Calculated properties

With DFT (PBE), we obtain for t-ZrO2 a net magnetic moment of 0.0 μB/atom.